tetragonal AsAuPd5 (space group P4/mmm) / DFT-HSE06 / density of states within about 0.4 eV of the Fermi level: 0.332 states/eV per atom
tetragonal Ni3Si (space group I4/mmm) / r2SCAN+rVV10 / density of states within about 0.4 eV of the Fermi level: 0.919 states/eV per atom
Pd3NiSb8 (space group R-3), neutral Sb-on-Pd antisite, 24-atom cell / DFT-PBEsol / density of states within about 0.4 eV of the Fermi level: 0.398 states/eV per atom
PtPd3Sb (space group C2/m), neutral Pt vacancy, 30-atom cell / HSE12 / density of states within about 0.4 eV of the Fermi level: 0.368 states/eV per atom
orthorhombic Ir2Si (space group Pnma), Sb_Ir center (site 1 of 2), 1 in every 16 substituted / optB88-vdW / density of states within about 0.4 eV of the Fermi level: 0.492 states/eV per atom
tetragonal Al5Co2Ni2Pt (space group P4mm), neutral v_Al center (next to 8 Co), cell size N_atoms = 40 / DFT-HSE06 / density of states within about 0.4 eV of the Fermi level: 0.228 states/eV per atom
monoclinic Au18Pd14Pt (space group C2/m) / DFT-PBEsol / density of states within about 0.4 eV of the Fermi level: 0.795 states/eV per atom
tetragonal SnVW (space group I4/mmm), Ta_V center, 1 in every 10 substituted / vdW-DF3-opt2 / density of states within about 0.4 eV of the Fermi level: 0.836 states/eV per atom
monoclinic Sc7Si16W (space group C2), middle impurity pair / BEEF-vdW / density of states within about 0.4 eV of the Fermi level: 0.330 states/eV per atom
tetragonal Al3NiRh2 (space group P4/mmm), neutral v_Al center (8-fold site), cell size N_atoms = 24 / MS0 / density of states within about 0.4 eV of the Fermi level: 0.301 states/eV per atom
monoclinic Au2CuTe4 (space group C2/m) / DFT-HSE06 / density of states within about 0.4 eV of the Fermi level: 0.422 states/eV per atom
orthorhombic C3FeSc3 (space group Cmcm), neutral v_Fe center, cell size N_atoms = 28 / DFT-r2SCAN (remark: doubtful) / density of states within about 0.4 eV of the Fermi level: 0.403 states/eV per atom / spin polarisation near the Fermi level: 16.52 % / net spin moment of the cell: 3.506 μB / largest spin moment on one atom: 1.401 μB